Computed values

Calculations on an In atom (neighbours O at 2.09, 2.14, 2.16, 2.21, 2.22 and 2.22 Å; nearest metal Ga at 3.00 Å) in amorphous InGaZnO4 (cooled at 3 K/ps) (defect-free, quenched sample 8) with DFT-r2SCAN (remark: not checked against measurements; a learned potential made the glass) yield an initial-state indium 1s core-electron binding energy minus its mean value in the film without defects of -0.40 eV.